Simulation summary

Crystal & System & Theory & Remark & Result \\
\hline
unsupported w-GaN(0001) film (P6_3mc, 2 cation layers) & 2×2 cell, with 1 × (N³⁻ added on the positive face and N³⁻ taken off on the negative face) per 35 Å² cell, faces named by its polarization as cut & r²SCAN+rVV10 & not checked against measurements; the film left that phase as it relaxed, and what it became depends on the search; the phase may yet survive in DFT & mean M–(μ_3-N) bond distance on the face with positive bound charge 1.93 Å; average q$_{Bader}$ of N bound to 3 cations (P+ face) -1.32 e; mean M–(μ_4-N) bond distance on the face with positive bound charge 1.98 Å; average q$_{Bader}$ of N bound to 4 cations (P+ face) -1.50 e \\
unsupported w-AlN(0001) film (P6_3mc, 10 cation layers) & 2×2 cell, with 1 × (N³⁻ added on the positive face and N³⁻ taken off on the negative face) per 33 Å² cell & r²SCAN+rVV10 & not checked against measurements & average M–N_3c bond length on the negative polar face 1.79 Å; mean QTAIM charge of N coordinated by 3 cations at the negative-polarization surface -2.31 e \\